DFT results

When CaAc2Te7 in No. 59 is calculated with r²SCAN+rVV10, from the optical spectrum, the plasma energy of the free electrons is 5.19 eV.
We ran r²SCAN+rVV10, from the optical spectrum on CsTlI3 in Cm and found that its plasma energy of the free electrons is 3.09 eV.
We ran r²SCAN, from the optical spectrum on Bi2SnTe2 in No. 139 and found that its plasma energy of the free electrons is 5.68 eV.
We ran r²SCAN, from the optical spectrum on CaPdP in No. 187 and found that its plasma energy of the free electrons is 5.35 eV.